{"compound": "K5TeSe2", "space_group": "I4/m", "method": "HSE06+D3", "theoretical E_g (direct) [eV]": 1.07, "theoretical E_g^SOC [eV]": 0.84, "calculated density [g/cc]": 3.26, "energy above the lowest-energy combination of other phases [meV atom⁻¹]": 10}
{"compound": "KCaVO4", "space_group": "P21/c", "system": "temperature: 300", "method": "r2SCAN", "maximum directional lattice thermal conductivity at 300 K from the Boltzmann transport equation with r2SCAN [W/m·K]": 1.12, "mean κ_lat at 300 K with no phonon–isotope scattering (r2SCAN phonon BTE) [W/m·K]": 0.90, "relative weight of four-phonon processes in the scattering of heat-conducting phonons at 300 K (r2SCAN Boltzmann transport) [%]": 25.2, "cutoff MFP giving half of the total lattice thermal conductivity at 300 K by the BTE with the r2SCAN meta-GGA [nm]": 4.0, "lattice thermal conductivity κ_a at 300 K from r2SCAN BTE calculations [W/m·K]": 1.12, "r2SCAN lattice thermal conductivity κ_L in the b direction at 300 K from the phonon Boltzmann equation [W/m·K]": 0.73}
{"compound": "GaSbTe", "space_group": "Pnma", "method": "HSE06", "theoretical band gap [eV]": 0.88}
{"compound": "AlFeBi2O6", "space_group": "P2_1", "method": "r2SCAN", "enthalpy of formation [eV atom⁻¹]": -1.86}
{"compound": "high-temperature barium metasilicate", "method": "r2SCAN", "enthalpy of formation [eV atom⁻¹]": -3.23, "experiment": "formation enthalpy -1620.5 kJ/mol (298 K)"}
{"compound": "YTcRu", "space_group": "Cmcm", "method": "r2SCAN", "compression modulus [GPa]": 175}
{"compound": "MgTm5CaS8", "space_group": "Immm", "method": "r2SCAN", "lowest principal plasma energy [eV]": 4.14, "principal plasma energy ratio ħω_p,mid/ħω_p,max": 0.98, "fraction of incident solar radiation absorbed by a flat surface [%]": 54, "visible light transmittance of a film 200 nm thick [%]": 10, "plasmonic figure of merit −ε′/ε″ at 555 nm": 0.00, "reflectivity at 555 nm [%]": 7}
{"compound": "Nb4C3N", "space_group": "Pm-3m", "method": "r2SCAN", "magnetization M [Bohr magnetons per atom]": 0.00}
{"compound": "AlInF4", "space_group": "Imma", "method": "an optimally tuned hybrid with spin-orbit coupling", "theoretical band gap [eV]": 2.70}
{"compound": "HfYOF5", "space_group": "Pmc2_1", "method": "DD-r²SCANH with spin-orbit coupling", "DD-r²SCANH E_g(min. direct) − E_g(fundamental) [eV]": 0.04}
{"compound": "RuTc3Sc2 (11-22)", "space_group": "P6_3/mmc", "method": "r2SCAN", "surface energy per unit area [J/m²]": 2.40}
{"compound": "SnCdKRb", "space_group": "Pmmn", "system": "gap: HSE06, wavelength: 589, thickness: 30", "method": "r2SCAN", "theoretical Kane parameter E_p for the transition across the lowest direct bandgap [eV]": 0.00}
{"compound": "D022 TaPd3", "space_group": "I4/mmm", "method": "linear response in r²SCAN", "e-ph coupling parameter λ from the r²SCAN meta-GGA": 0.18}
{"compound": "cesium monoantimonide (CsSb)", "space_group": "Pnma", "method": "r²SCAN+rVV10", "magnetization M [Bohr magnetons per atom]": 0.00}
{"compound": "Zn12BeK", "space_group": "Fm-3c", "method": "MS2", "enthalpy of formation [eV atom⁻¹]": -0.06}
{"compound": "PdSiSe", "space_group": "Pca2_1", "system": "temperature: 900, bands: hse06, carriers: holes, doping: 19", "method": "perturbation theory (r²SCAN)", "electronic dielectric constant supplied to AMSET": 21.6}